Calculated properties

r2SCAN predicts that the V2Au(001) surface in No. 12 (5.9 Å film) has a surface energy of 1.64 J/m2. PBEsol gives a neutral W vacancy in MnWO4 in P2/c (24-atom cell) a net spin moment of the cell of 14 μB and a largest spin moment on one atom of 3.539 μB. PBEsol gives the MoRh5Ga4(110) surface in No. 123 (8.1 Å film) a work function of 4.76 eV. r2SCAN gives Co substituting for Si (site 1 of 3) in open-framework Si (Si24) in Cmcm (1 in 60) a net spin moment of the cell of 1 μB and a largest spin moment on one atom of 0.988 μB. r²SCAN+SOC predicts that Si replacing Ge in Sc4Ru7Ge6 in No. 229 (1 in 12) has a substitution energy of -0.40 eV. WC gives WAu in No. 221 a density of states within about 0.4 eV of the Fermi level of 1.200 states/eV per atom. r2SCAN predicts that neutral Ga on the Nb site in Nb2Ga3Al3 in No. 115 (32-atom cell) has a mean outward shift of the defect site's first shell of neighbours of 0.024 Å and a largest shift of a host atom of 0.090 Å. HSE06 predicts that Bi replacing Sn (site 2 of 2) in K3AuSn4 in No. 59 (1 in 16) (remark: doubtful) has a computed widest gap near the Fermi level of 0.379 eV. r2SCAN gives a neutral Se vacancy (site 4 of 6) in CdHg2Zn3Se6 in Pmm2 (24-atom cell, from the pure elements) a formation energy of 2.99 eV. HSE06 predicts that the MgHf2Ni2(100) surface in No. 127 (3.6 Å film) has a density of states within about 0.2 eV of the Fermi level of 0.664 states/eV per atom. r2SCAN predicts that the neutral Zr self-interstitial in HfZrCS in No. 186 (32-atom cell) has a density of states within about 0.4 eV of the Fermi level of 0.299 states/eV per atom. r2SCAN gives K2CdGeO4 in No. 82 a lattice constant a of 5.927 Å and a lattice constant c of 7.546 Å. PBEsol gives a neutral missing Au atom in BaAu6Si8 in No. 148 (30-atom cell, from the pure elements) a formation energy of 1.24 eV. r2SCAN gives the (100) surface of In2AlNAs2 in I-4m2 (4.0 Å film) an electron affinity of 4.18 eV. optB88-vdW predicts that the BaGeAs(11-20) surface in No. 187 (4.6 Å film) has a work function of 3.23 eV. SevenNet-l3i5 (machine-learned potential) predicts that ZrMnRhGe in No. 216 has a volume of 15.0 Å³/atom. v2-sregTM gives a (0001) film of Mn3Co (about 8 Å thick, with Ni for the outermost Co) a density of states within about 0.2 eV of the Fermi level of 1.066 states/eV per atom. PBEsol gives a neutral V-on-Mo antisite (site 1 of 3) in TaVMo6 in P4/mmm (32-atom cell) a density of states within about 0.4 eV of the Fermi level of 0.554 states/eV per atom. rSCAN gives neutral O at an interstitial site in Sc6InN7 in No. 148 (28-atom cell, from the pure elements) (remark: doubtful: it includes the strain energy of another functional's geometry) a formation energy of 0.88 eV. rVV10 gives a freestanding sheet of HfTiS2Se2 in No. 12 (2 layers) an ionization potential of 5.67 eV. rev-vdW-DF2 gives Nb replacing Zr in Zr3Au3Cu2 in No. 189 (1 in 9) a density of states within about 0.4 eV of the Fermi level of 0.862 states/eV per atom. HSE06 predicts that the Sc2SbSe(001) surface in No. 62 (6.7 Å film) has a density of states within about 0.2 eV of the Fermi level of 1.090 states/eV per atom. HSE06 predicts that Zr substituting for Ca in CaAu2Al in R-3m (1 in 8) has a substitution energy of 1.03 eV. rVV10 predicts that a freestanding sheet of TiP2O6F2 in No. 147 (2 layers) has an ionization potential of 8.57 eV.